Simulation summary

We ran HSE06 on an ordered Ba0.5Ca0.5(101) slab (P4/nmm) (8.3 Å film) and found that its computed band-gap energy is 0.0 eV.
We ran HSE06 on a Sr5AgZn4(110) slab (P4/mmm) (5.4 Å film) (remark: doubtful) and found that its electronic DOS in a window of about ±0.2 eV centered on the Fermi energy is 0.624 states/eV per atom.
We ran MS-B86bl on TaWSe4 (Pmma) (remark: doubtful: it includes the strain energy of another functional's geometry) and found that its ΔE_f is -0.6 eV/atom.
When TaMoSe4 (Pmma) is calculated with vdW-DF2, the electronic DOS in a window of about ±0.4 eV centered on the Fermi energy is 0.572 states/eV per atom.
When L12 CrCo3 is calculated with HISS (remark: doubtful: the cell isn't fully relaxed), the magnetic moment is 2.2 Bohr magnetons per atom.
When a NaCuF3(001) slab (Pnma) (8.1 Å film) is calculated with HSE12s (remark: doubtful: the cells may differ in a second way, such as a distortion that only some of them made, so their differences needn't come from the stated change), the computed band-gap energy is 5.9 eV.
We ran r2SCAN on Se substituting for O (site 2 of 3) in Bi2Ge2O7 (C2/m) (1 in 21) (remark: doubtful) and found that its b is 9.111 Å.
We ran MACE-MPA-0 (machine-learned potential) on the (110) surface of Pb5S3Se2 (I4/mmm) (6.0 Å film) and found that its surface formation energy is 0.1 J/m^2.